According to DFT (r2SCAN), Alᵢ migration in HfSiO₄ (space group I4₁/amd) (path: the lowest for long-range travel along one line, charge +3) (remark: not checked against measurements) has a lowest eigenvalue of the saddle-point elastic dipole tensor relative to the orientation-averaged ground state (positive for lattice expansion) of 0.9 eV, an intermediate principal value of the saddle-point elastic dipole tensor relative to the orientation-averaged ground state (positive = expansive) of 4.3 eV and a largest principal value of the saddle-point elastic dipole tensor relative to the orientationally averaged ground-state dipole tensor (positive for lattice expansion) of 4.6 eV. At the DFT (PBEsol) level, Znᵢ migration in aluminum nitride AlN (path: the lowest for long-range travel within one plane, charge 0) (remark: a rival form or path lies close; not checked against measurements) shows a lowest eigenvalue of the saddle-point elastic dipole tensor relative to the orientation-averaged ground state (positive for lattice expansion) of -0.8 eV, an intermediate principal value of the saddle-point elastic dipole tensor relative to the orientation-averaged ground state (positive = expansive) of 1.7 eV and a largest principal value of the saddle-point elastic dipole tensor relative to the orientationally averaged ground-state dipole tensor (positive for lattice expansion) of 4.7 eV. At the DFT (PBEsol) level, Cuᵢ migration in cubic In₂O₃ (path: the lowest for long-range travel, charge +2) (remark: a rival form or path lies close; the supercell may bias an open shell's anisotropy; not checked against measurements) shows a lowest eigenvalue of the saddle-point elastic dipole tensor relative to the orientation-averaged ground state (positive for lattice expansion) of 3.0 eV, an intermediate principal value of the saddle-point elastic dipole tensor relative to the orientation-averaged ground state (positive = expansive) of 4.0 eV and a largest principal value of the saddle-point elastic dipole tensor relative to the orientationally averaged ground-state dipole tensor (positive for lattice expansion) of 6.8 eV. At the hybrid DFT (HSE06) level, Niᵢ migration in monoclinic HfO₂ (space group P2₁/c) (path: the lowest for long-range travel within one plane, charge 0) (remark: not checked against measurements) shows a lowest eigenvalue of the saddle-point elastic dipole tensor relative to the orientation-averaged ground state (positive for lattice expansion) of 0.6 eV, an intermediate principal value of the saddle-point elastic dipole tensor relative to the orientation-averaged ground state (positive = expansive) of 14.4 eV and a largest principal value of the saddle-point elastic dipole tensor relative to the orientationally averaged ground-state dipole tensor (positive for lattice expansion) of 16.1 eV. According to hybrid DFT (HSE06), the P–vacancy pair moving on the N sublattice in gallium nitride GaN (path: the lowest for long-range travel, charge +1) (remark: a rival form or path lies close; not checked against measurements) has a lowest eigenvalue of the saddle-point elastic dipole tensor relative to the orientation-averaged ground state (positive for lattice expansion) of -3.4 eV, an intermediate principal value of the saddle-point elastic dipole tensor relative to the orientation-averaged ground state (positive = expansive) of 0.1 eV and a largest principal value of the saddle-point elastic dipole tensor relative to the orientationally averaged ground-state dipole tensor (positive for lattice expansion) of 13.7 eV. According to DFT (r2SCAN), Fᵢ migration in rutile SnO₂ (path: the lowest for long-range travel along one line, charge +1) (remark: a rival form or path lies close; not checked against measurements) has a lowest eigenvalue of the saddle-point elastic dipole tensor relative to the orientation-averaged ground state (positive for lattice expansion) of -6.5 eV, an intermediate principal value of the saddle-point elastic dipole tensor relative to the orientation-averaged ground state (positive = expansive) of -0.1 eV and a largest principal value of the saddle-point elastic dipole tensor relative to the orientationally averaged ground-state dipole tensor (positive for lattice expansion) of 8.1 eV. According to DFT (PBEsol), the Zr–vacancy pair moving on the Mo sublattice in Mo (path: the lowest for long-range travel) (remark: this method missed its lab check) has a lowest eigenvalue of the saddle-point elastic dipole tensor relative to the orientation-averaged ground state (positive for lattice expansion) of -4.5 eV, an intermediate principal value of the saddle-point elastic dipole tensor relative to the orientation-averaged ground state (positive = expansive) of 1.3 eV and a largest principal value of the saddle-point elastic dipole tensor relative to the orientationally averaged ground-state dipole tensor (positive for lattice expansion) of 2.8 eV. According to DFT (PBEsol), Agᵢ migration in zinc oxide ZnO (path: the lowest for long-range travel within one plane, charge +1) (remark: a rival form or path lies close; not checked against measurements) has a lowest eigenvalue of the saddle-point elastic dipole tensor relative to the orientation-averaged ground state (positive for lattice expansion) of 2.5 eV, an intermediate principal value of the saddle-point elastic dipole tensor relative to the orientation-averaged ground state (positive = expansive) of 2.9 eV and a largest principal value of the saddle-point elastic dipole tensor relative to the orientationally averaged ground-state dipole tensor (positive for lattice expansion) of 3.0 eV. According to hybrid DFT (HSE06), the Se–vacancy pair moving on the Ge sublattice in Ge (path: the lowest for long-range travel, charge -2) (remark: the same calculation in r2SCAN missed its lab check) has a lowest eigenvalue of the saddle-point elastic dipole tensor relative to the orientation-averaged ground state (positive for lattice expansion) of -5.0 eV, an intermediate principal value of the saddle-point elastic dipole tensor relative to the orientation-averaged ground state (positive = expansive) of -0.7 eV and a largest principal value of the saddle-point elastic dipole tensor relative to the orientationally averaged ground-state dipole tensor (positive for lattice expansion) of 1.6 eV. According to DFT (r2SCAN), the Cr–vacancy pair moving on the Cu sublattice in Cu (path: the lowest for long-range travel) (remark: a rival form or path lies close; the same calculation in PBEsol missed its lab check) has a lowest eigenvalue of the saddle-point elastic dipole tensor relative to the orientation-averaged ground state (positive for lattice expansion) of -1.2 eV, an intermediate principal value of the saddle-point elastic dipole tensor relative to the orientation-averaged ground state (positive = expansive) of 0.4 eV and a largest principal value of the saddle-point elastic dipole tensor relative to the orientationally averaged ground-state dipole tensor (positive for lattice expansion) of 5.9 eV. According to DFT (r2SCAN), Nᵢ migration in rock-salt TiC (space group Fm3̄m) (path: the lowest for long-range travel) (remark: a rival form or path lies close; not checked against measurements) has a lowest eigenvalue of the saddle-point elastic dipole tensor relative to the orientation-averaged ground state (positive for lattice expansion) of -5.3 eV, an intermediate principal value of the saddle-point elastic dipole tensor relative to the orientation-averaged ground state (positive = expansive) of 4.6 eV and a largest principal value of the saddle-point elastic dipole tensor relative to the orientationally averaged ground-state dipole tensor (positive for lattice expansion) of 11.3 eV. At the DFT (r2SCAN) level, the Hf–vacancy pair moving on the Zr sublattice in baddeleyite (ZrO₂) (path: the lowest for long-range travel along one line, charge -4) (remark: a rival form or path lies close; not checked against measurements) shows a lowest eigenvalue of the saddle-point elastic dipole tensor relative to the orientation-averaged ground state (positive for lattice expansion) of -16.5 eV, an intermediate principal value of the saddle-point elastic dipole tensor relative to the orientation-averaged ground state (positive = expansive) of 0.6 eV and a largest principal value of the saddle-point elastic dipole tensor relative to the orientationally averaged ground-state dipole tensor (positive for lattice expansion) of 4.7 eV. At the DFT (r2SCAN) level, Ge migration by the vacancy mechanism in θ-Al2O3 (space group C2/m) (path: the lowest for long-range travel along one line, on Al's site, paired with a vacancy of Al, charge -2) (remark: not checked against measurements) shows a lowest eigenvalue of the saddle-point elastic dipole tensor relative to the orientation-averaged ground state (positive for lattice expansion) of -7.8 eV, an intermediate principal value of the saddle-point elastic dipole tensor relative to the orientation-averaged ground state (positive = expansive) of -4.6 eV and a largest principal value of the saddle-point elastic dipole tensor relative to the orientationally averaged ground-state dipole tensor (positive for lattice expansion) of 7.3 eV. According to DFT (PBEsol), the Se–vacancy pair moving on the Si sublattice in 4H-SiC (path: the lowest for long-range travel within one plane, charge -2) (remark: a rival form or path lies close; not checked against measurements) has a lowest eigenvalue of the saddle-point elastic dipole tensor relative to the orientation-averaged ground state (positive for lattice expansion) of -2.1 eV, an intermediate principal value of the saddle-point elastic dipole tensor relative to the orientation-averaged ground state (positive = expansive) of 1.7 eV and a largest principal value of the saddle-point elastic dipole tensor relative to the orientationally averaged ground-state dipole tensor (positive for lattice expansion) of 15.1 eV. According to DFT (r2SCAN), Naᵢ migration in rutile GeO₂ (path: the lowest for long-range travel along one line, charge +1) (remark: not checked against measurements) has a lowest eigenvalue of the saddle-point elastic dipole tensor relative to the orientation-averaged ground state (positive for lattice expansion) of -1.0 eV, an intermediate principal value of the saddle-point elastic dipole tensor relative to the orientation-averaged ground state (positive = expansive) of 1.6 eV and a largest principal value of the saddle-point elastic dipole tensor relative to the orientationally averaged ground-state dipole tensor (positive for lattice expansion) of 1.6 eV. At the hybrid DFT (HSE06) level, Pdᵢ migration in hafnium zirconium oxide HfZrO₄ (space group Pc) (an ordered alloy, path: the lowest for long-range travel along one line, charge 0) (remark: a rival form or path lies close; not checked against measurements) shows a lowest eigenvalue of the saddle-point elastic dipole tensor relative to the orientation-averaged ground state (positive for lattice expansion) of -10.2 eV, an intermediate principal value of the saddle-point elastic dipole tensor relative to the orientation-averaged ground state (positive = expansive) of 6.6 eV and a largest principal value of the saddle-point elastic dipole tensor relative to the orientationally averaged ground-state dipole tensor (positive for lattice expansion) of 18.9 eV. According to RPBE, the Cu–vacancy pair moving on the Ti sublattice in titanium nitride TiN (path: the lowest for long-range travel) (remark: a rival form or path lies close; not checked against measurements) has a lowest eigenvalue of the saddle-point elastic dipole tensor relative to the orientation-averaged ground state (positive for lattice expansion) of 3.5 eV, an intermediate principal value of the saddle-point elastic dipole tensor relative to the orientation-averaged ground state (positive = expansive) of 11.2 eV and a largest principal value of the saddle-point elastic dipole tensor relative to the orientationally averaged ground-state dipole tensor (positive for lattice expansion) of 20.4 eV. According to DFT (r2SCAN), the In–vacancy pair moving on the Ru sublattice in Ru (path: the lowest for long-range travel) (remark: a rival form or path lies close; the same calculation in PBEsol missed its lab check) has a lowest eigenvalue of the saddle-point elastic dipole tensor relative to the orientation-averaged ground state (positive for lattice expansion) of 0.5 eV, an intermediate principal value of the saddle-point elastic dipole tensor relative to the orientation-averaged ground state (positive = expansive) of 1.9 eV and a largest principal value of the saddle-point elastic dipole tensor relative to the orientationally averaged ground-state dipole tensor (positive for lattice expansion) of 15.1 eV. According to DFT (r2SCAN), Tiᵢ migration in beta-Ga₂O₃ (space group C2/m) (path: the lowest for long-range travel along one line, charge +4) (remark: a rival form or path lies close; not checked against measurements) has a lowest eigenvalue of the saddle-point elastic dipole tensor relative to the orientation-averaged ground state (positive for lattice expansion) of -10.1 eV, an intermediate principal value of the saddle-point elastic dipole tensor relative to the orientation-averaged ground state (positive = expansive) of -0.3 eV and a largest principal value of the saddle-point elastic dipole tensor relative to the orientationally averaged ground-state dipole tensor (positive for lattice expansion) of 20.3 eV. At the DFT (PBEsol) level, the S–vacancy pair moving on the N sublattice in B1 ZrN (path: the lowest for long-range travel) (remark: a rival form or path lies close; not checked against measurements) shows a lowest eigenvalue of the saddle-point elastic dipole tensor relative to the orientation-averaged ground state (positive for lattice expansion) of -15.6 eV, an intermediate principal value of the saddle-point elastic dipole tensor relative to the orientation-averaged ground state (positive = expansive) of 4.2 eV and a largest principal value of the saddle-point elastic dipole tensor relative to the orientationally averaged ground-state dipole tensor (positive for lattice expansion) of 30.8 eV. According to hybrid DFT (HSE06), the N–vacancy pair moving on the O sublattice in wurtzite BeO (space group P6₃mc) (path: the lowest for long-range travel within one plane, charge +1) (remark: a rival form or path lies close; not checked against measurements) has a lowest eigenvalue of the saddle-point elastic dipole tensor relative to the orientation-averaged ground state (positive for lattice expansion) of -7.3 eV, an intermediate principal value of the saddle-point elastic dipole tensor relative to the orientation-averaged ground state (positive = expansive) of 3.8 eV and a largest principal value of the saddle-point elastic dipole tensor relative to the orientationally averaged ground-state dipole tensor (positive for lattice expansion) of 8.9 eV. According to hybrid DFT (HSE06), Ru migration by the interstitial mechanism in zinc-blende InP (space group F-43m) (path: the lowest for long-range travel, charge 0) (remark: a rival form or path lies close; the same calculation in r2SCAN missed its lab check) has a lowest eigenvalue of the saddle-point elastic dipole tensor relative to the orientation-averaged ground state (positive for lattice expansion) of -2.3 eV, an intermediate principal value of the saddle-point elastic dipole tensor relative to the orientation-averaged ground state (positive = expansive) of 0.4 eV and a largest principal value of the saddle-point elastic dipole tensor relative to the orientationally averaged ground-state dipole tensor (positive for lattice expansion) of 4.4 eV. At the DFT (r2SCAN) level, the Si–vacancy pair moving on the C sublattice in cubic diamond (C) (path: the lowest for long-range travel, charge -2) (remark: this method missed its lab check) shows a lowest eigenvalue of the saddle-point elastic dipole tensor relative to the orientation-averaged ground state (positive for lattice expansion) of -27.1 eV, an intermediate principal value of the saddle-point elastic dipole tensor relative to the orientation-averaged ground state (positive = expansive) of 21.6 eV and a largest principal value of the saddle-point elastic dipole tensor relative to the orientationally averaged ground-state dipole tensor (positive for lattice expansion) of 34.3 eV. According to DFT (r2SCAN), Auᵢ migration in indium gallium zinc oxide InGaZnO₄ (space group P2/m) (with its cations ordered, path: the lowest for long-range travel along one line, charge +1) (remark: depends on the cell's size; a rival form or path lies close; not checked against measurements) has a lowest eigenvalue of the saddle-point elastic dipole tensor relative to the orientation-averaged ground state (positive for lattice expansion) of -15.4 eV, an intermediate principal value of the saddle-point elastic dipole tensor relative to the orientation-averaged ground state (positive = expansive) of -4.6 eV and a largest principal value of the saddle-point elastic dipole tensor relative to the orientationally averaged ground-state dipole tensor (positive for lattice expansion) of 4.5 eV. According to hybrid DFT (HSE06), Bᵢ migration in CuAu-type InGaAs₂ (an ordered alloy, path: the lowest for long-range travel within one plane, charge +1) (remark: not checked against measurements) has a lowest eigenvalue of the saddle-point elastic dipole tensor relative to the orientation-averaged ground state (positive for lattice expansion) of -5.3 eV, an intermediate principal value of the saddle-point elastic dipole tensor relative to the orientation-averaged ground state (positive = expansive) of -0.6 eV and a largest principal value of the saddle-point elastic dipole tensor relative to the orientationally averaged ground-state dipole tensor (positive for lattice expansion) of 7.3 eV. According to RPBE, the Re–vacancy pair moving on the Rh sublattice in Rh (path: the lowest for long-range travel) (remark: a rival form or path lies close; the same calculation in PBEsol missed its lab check) has a lowest eigenvalue of the saddle-point elastic dipole tensor relative to the orientation-averaged ground state (positive for lattice expansion) of -1.2 eV, an intermediate principal value of the saddle-point elastic dipole tensor relative to the orientation-averaged ground state (positive = expansive) of 3.0 eV and a largest principal value of the saddle-point elastic dipole tensor relative to the orientationally averaged ground-state dipole tensor (positive for lattice expansion) of 12.0 eV. At the RPBE level, the Ag–vacancy pair moving on the Nb sublattice in Nb (path: the lowest for long-range travel) (remark: a rival form or path lies close; the same calculation in PBEsol missed its lab check) shows a lowest eigenvalue of the saddle-point elastic dipole tensor relative to the orientation-averaged ground state (positive for lattice expansion) of -4.6 eV, an intermediate principal value of the saddle-point elastic dipole tensor relative to the orientation-averaged ground state (positive = expansive) of 4.1 eV and a largest principal value of the saddle-point elastic dipole tensor relative to the orientationally averaged ground-state dipole tensor (positive for lattice expansion) of 4.1 eV. According to hybrid DFT (HSE06), Nᵢ migration in zinc-blende SiGe (an ordered alloy, path: the lowest for long-range travel, charge -1) (remark: not checked against measurements) has a lowest eigenvalue of the saddle-point elastic dipole tensor relative to the orientation-averaged ground state (positive for lattice expansion) of -14.0 eV, an intermediate principal value of the saddle-point elastic dipole tensor relative to the orientation-averaged ground state (positive = expansive) of 0.6 eV and a largest principal value of the saddle-point elastic dipole tensor relative to the orientationally averaged ground-state dipole tensor (positive for lattice expansion) of 11.6 eV. At the DFT (PBEsol) level, the Bi–vacancy pair moving on the Si sublattice in Si (path: the lowest for long-range travel, charge -1) (remark: a change of spin could lower the barrier; the same calculation in r2SCAN missed its lab check) shows a lowest eigenvalue of the saddle-point elastic dipole tensor relative to the orientation-averaged ground state (positive for lattice expansion) of -12.0 eV, an intermediate principal value of the saddle-point elastic dipole tensor relative to the orientation-averaged ground state (positive = expansive) of -7.2 eV and a largest principal value of the saddle-point elastic dipole tensor relative to the orientationally averaged ground-state dipole tensor (positive for lattice expansion) of 0.9 eV. At the DFT (PBEsol) level, the W–vacancy pair moving on the Ni sublattice in orthorhombic NiSi (space group Pnma) (path: the lowest for long-range travel along one line) (remark: a rival form or path lies close; not checked against measurements) shows a lowest eigenvalue of the saddle-point elastic dipole tensor relative to the orientation-averaged ground state (positive for lattice expansion) of -17.1 eV, an intermediate principal value of the saddle-point elastic dipole tensor relative to the orientation-averaged ground state (positive = expansive) of -3.5 eV and a largest principal value of the saddle-point elastic dipole tensor relative to the orientationally averaged ground-state dipole tensor (positive for lattice expansion) of 15.5 eV. At the hybrid DFT (HSE06) level, Cl migration by the vacancy mechanism in cubic Sc2O3 (space group Ia-3) (path: the lowest for long-range travel, on O's site, paired with a vacancy of O, charge +3) (remark: a rival form or path lies close; not checked against measurements) shows a lowest eigenvalue of the saddle-point elastic dipole tensor relative to the orientation-averaged ground state (positive for lattice expansion) of -2.7 eV, an intermediate principal value of the saddle-point elastic dipole tensor relative to the orientation-averaged ground state (positive = expansive) of -0.8 eV and a largest principal value of the saddle-point elastic dipole tensor relative to the orientationally averaged ground-state dipole tensor (positive for lattice expansion) of 16.9 eV. According to DFT (r2SCAN), O migration by the interstitial mechanism in beta-Si3N4 (space group P63/m) (path: the lowest for long-range travel along one line, charge -2) (remark: a rival form or path lies close; not checked against measurements) has a lowest eigenvalue of the saddle-point elastic dipole tensor relative to the orientation-averaged ground state (positive for lattice expansion) of -8.7 eV, an intermediate principal value of the saddle-point elastic dipole tensor relative to the orientation-averaged ground state (positive = expansive) of -3.1 eV and a largest principal value of the saddle-point elastic dipole tensor relative to the orientationally averaged ground-state dipole tensor (positive for lattice expansion) of 1.9 eV.